First-principles data

With r2SCAN, we obtain for Cu3Si2 (C2/m) (remark: without LO-TO splitting) an ω_max(Γ) of 355 cm-1. With PBEsol, we obtain for C5Si4Ti (Imm2) a volume of 11 A^3/atom.